{"compound": "OsRh5P3", "space_group": "I-4m2, No. 119", "method": "r2SCAN meta-GGA", "calculated density [g/cc]": 10.52, "decomposition energy (negative if stable) [meV atom⁻¹]": 75, "cohesive energy [eV per atom]": 5.73, "DOS at the Fermi level [per eV per atom]": 0.44}
{"compound": "HfMoB4", "space_group": "Immm, No. 71", "method": "r2SCAN meta-GGA", "calculated density [g/cc]": 9.48, "decomposition energy (negative if stable) [meV atom⁻¹]": 72, "cohesive energy [eV per atom]": 6.81, "DOS at the Fermi level [per eV per atom]": 0.24}
{"compound": "Li2GeS3 (lithium metathiogermanate)", "space_group": "Cmc21, No. 36", "method": "r2SCAN+rVV10", "calculated density [g/cc]": 2.51, "decomposition energy (negative if stable) [meV atom⁻¹]": -19, "cohesive energy [eV per atom]": 3.78}
{"compound": "CsRuGe", "space_group": "P4/nmm, No. 129", "method": "DFT (PBE)", "calculated density [g/cc]": 4.32, "cohesive energy [eV per atom]": 3.80, "DOS at the Fermi level [per eV per atom]": 0.65}
{"compound": "LaGeBr", "space_group": "R-3m, No. 166", "method": "r2SCAN+rVV10", "calculated density [g/cc]": 5.52, "decomposition energy (negative if stable) [meV atom⁻¹]": 58, "cohesive energy [eV per atom]": 4.74, "DOS at the Fermi level [per eV per atom]": 0.36}
{"compound": "NaBaAl4O6N", "space_group": "P31c, No. 159", "method": "r2SCAN meta-GGA", "calculated density [g/cc]": 3.88, "cohesive energy [eV per atom]": 5.92}
{"compound": "Fe3Si4O10Cl2", "space_group": "P-1, No. 2", "method": "r2SCAN+U+rVV10", "calculated density [g/cc]": 3.65, "decomposition energy (negative if stable) [meV atom⁻¹]": 12}
{"compound": "SrNiN", "space_group": "P42/mmc, No. 131", "system": "NM calculation", "method": "r2SCAN meta-GGA", "calculated density [g/cc]": 5.36, "cohesive energy [eV per atom]": 4.38}
{"compound": "Ba3P2H2", "space_group": "P3m1, No. 156", "method": "r2SCAN+rVV10", "calculated density [g/cc]": 4.09, "cohesive energy [eV per atom]": 3.56}
{"compound": "FeCoGa2", "space_group": "I4/mmm", "method": "r2SCAN meta-GGA", "calculated density [g/cc]": 8.67, "decomposition energy (negative if stable) [meV atom⁻¹]": 104, "cohesive energy [eV per atom]": 3.85, "DOS at the Fermi level [per eV per atom]": 0.29}
{"compound": "AgBiO2", "space_group": "P21/m", "method": "r2SCAN+rVV10", "calculated density [g/cc]": 8.33, "decomposition energy (negative if stable) [meV atom⁻¹]": 26, "cohesive energy [eV per atom]": 3.73}
{"compound": "beta-BaCu4S3", "method": "r2SCAN meta-GGA", "calculated density [g/cc]": 5.57, "decomposition energy (negative if stable) [meV atom⁻¹]": 52, "cohesive energy [eV per atom]": 4.06}
{"compound": "CsSnCl3 (cesium tin trichloride)", "space_group": "R3c, No. 161", "method": "r2SCAN+rVV10", "calculated density [g/cc]": 3.54, "cohesive energy [eV per atom]": 3.35, "experiment": "CsSnCl3 (monoclinic, P21/c): density 3.45 g/cm³ (single crystal, directly measured density)"}
{"compound": "PbVO3Cl", "space_group": "Pca21, No. 29", "system": "NM calculation", "method": "r2SCAN+rVV10", "calculated density [g/cc]": 6.26, "cohesive energy [eV per atom]": 5.08}
{"compound": "Ti4GaC3", "space_group": "P63/mmc", "method": "r2SCAN meta-GGA", "calculated density [g/cc]": 5.18, "decomposition energy (negative if stable) [meV atom⁻¹]": -3, "cohesive energy [eV per atom]": 6.49, "DOS at the Fermi level [per eV per atom]": 0.22}
{"compound": "Ca5Si2N6", "space_group": "C2/m, No. 12", "method": "r2SCAN meta-GGA", "calculated density [g/cc]": 3.06, "decomposition energy (negative if stable) [meV atom⁻¹]": 18, "cohesive energy [eV per atom]": 5.06}